When a surface Ti atom (bonded to 5 N, and to F of the adsorbate; 0.1 Å above the adsorbate-free surface's top heavy atom) beside reacted hexafluoroacetylacetone (enol) (split into C5H2F5O2 (on Ti) and F (on Ti)) on bare (100) face of TiN (adsorption density 0.86 nm⁻²) is calculated with PBEsol ΔSCF on r2SCAN+rVV10 geometries (remark: its lab check passed, but had no case like this; other products may be lower), the Ti 2p3/2 binding energy shift relative to the substrate peak is 0.77 eV.